Task: estimate the r2SCAN + Boltzmann transport with a constant mean free path result for B2 LuRh (cell and coordinates from the r²SCAN meta-GGA) (remark: this method missed its lab check; the mean Hall coefficient's sign depends on the scattering that is assumed; the bands' parts of the mean Hall coefficient nearly cancel, so unequal scattering could change even its sign).
Answer: ordinary RH at 295 K (low-field limit, negative if electron-like) -0.024 ×10⁻¹⁰ m³/C

Q: What does transition-state theory on optB88-vdW//r2SCAN+rVV10 give for the reaction O-H* + Ru(EtCp)2 → O-Ru(EtCp)* + EtCpH (Ru(EtCp)2 = bis(ethylcyclopentadienyl)ruthenium) on a-HfO₂ (6.7 OH/nm²) (lateral cell area 1.19 nm², under 10 Pa of gas) (remark: not checked against measurements; one patch of a glass that a learned potential made)?
A: The −kB d ln k_des/d(1/T) of the gaseous product at 250 °C is 1.33 eV and the log10 of the rate coefficient for desorption of the gaseous product in s⁻¹ at 250 °C is 5.9.

Q: What does PBEsol on r2SCAN geometries give for Cu at an W site in a-W₅₀Si₂₀N₃₀ (arithmetic mean over sites) (remark: not checked against measurements; a learned potential made the glass; the glass settled further at some sites; sites were chosen for an easy hop of the host's atom)?
A: The hopping barrier to a neighbouring vacant W site is 0.34 eV.

Q: What does transition-state theory on optB88-vdW//r2SCAN+rVV10 give for the reaction MoCl5 → MoCl4* + Cl* at a full inhibitor layer of diethyl sulfide (bound by Et2S → C2H5S* + C2H5*; 2.7 per nm²) on pristine W(110) (lateral cell area 1.48 nm², under 10 Pa of gas) (remark: not checked against measurements; from a constrained structure, not a true saddle; the inhibitors move aside, over an unknown barrier; the product can fall back, so it assumes a further step that takes 1 s; with estimated vibrations)?
A: The log10 of the net turnover frequency in s⁻¹ at 250 °C, neglecting competing reactions is -7.8, the log10 of the net turnover frequency in s⁻¹ at 400 °C, neglecting competing reactions is -5.9 and the log10 of the net turnover frequency in s⁻¹ at 550 °C, neglecting competing reactions is -4.6.

Q: What does r2SCAN ΔSCF on r2SCAN+rVV10 geometries give for a C atom (bonded to 3 H and N; one of 3 alike) of intact adsorbed NMe3 on clean NiAl(110) (adsorbed at a surface density of 1.08 × 10¹⁴ per cm²) (remark: not checked against measurements; the hole is probably overscreened in this small cell)?
A: The core-level C 1s binding-energy shift (relative to C bonded to 3 H and N in gaseous NMe3, after adding the adsorbate-free surface's work function) is -0.44 eV and the final-state (screening) part of the C 1s shift (relative to C bonded to 3 H and N in gaseous NMe3, after adding the adsorbate-free surface's work function) is -2.14 eV.

Task: estimate the DFT-r2SCAN result for hydrogen-occupied oxygen vacancy (one H) in a-In-Ga-Zn-O, metal atomic ratio In:Ga:Zn = 1:3:6 (q = 0, H–Zn = 1.62 and 1.92 Å, nearest O at 2.50 Å from H) (remark: a learned potential made the glass).
Answer: Bader charge of H -0.43 e

Q: What does harmonic transition-state theory on RPBE//rev-vdW-DF2 give for CH₂* dissociation to CH* + H* on the RhAl(110) surface exposing both Al and Rh?
A: The log10 of the forward rate coefficient in s⁻¹ at 200 °C is 6.2, the log10 of the forward rate coefficient in s⁻¹ at 300 °C is 7.5, the log10 of the forward rate coefficient in s⁻¹ at 400 °C is 8.3 and the log10 of the backward rate constant in site⁻¹ s⁻¹ at 300 °C and unit coverages is 7.4.

Q: What does RPBE//rev-vdW-DF2 give for *HCOOH + *Br → *HCOO + *HBr on Mo(321)?
A: The activation barrier with respect to the separately adsorbed reactants is 1.40 eV.

Task: estimate the LAK on r2SCAN geometries result for an O atom (bonded to 2 In and 2 Ga at 1.84 to 2.44 Å) in InGaZnO₄ in a low-density amorphous state at 5.24 g/cm³ (melt-quench model no. 8, without defects) (remark: such values missed their lab check; a learned potential made the glass).
Answer: ¹⁷O quadrupolar coupling constant C_Q 3.43 MHz

Task: estimate the LAK on r2SCAN geometries result for an O atom (bonded to 2 In, 1 Ga and 1 Zn at 1.83 to 2.27 Å) in a-InGaZnO (In:Ga:Zn = 2:1:1) (melt-quench model no. 3, without defects) (remark: such values missed their lab check; a learned potential made the glass).
Answer: ¹⁷O quadrupolar coupling constant C_Q 2.19 MHz

Q: What does rev-vdW-DF2 with HSE06 band edges give for interstitial W in rutile SnO2 (P42/mnm) (with the pure elements as reservoirs) (remark: a lower state may be missing; an unsure finite-size correction; not checked against measurements)?
A: The energy of defect formation with the Fermi level at the gap centre is -0.27 eV and the stable charge state q at midgap EF is 4 e.

Task: estimate the RPBE//rev-vdW-DF2 result for the reaction CH2CHCH* → CHCHCH* + H* on Si-terminated NiSi2(111) (remark: not checked against measurements).
Answer: surface reaction energy ΔE, each adsorbate in its own cell 0.43 eV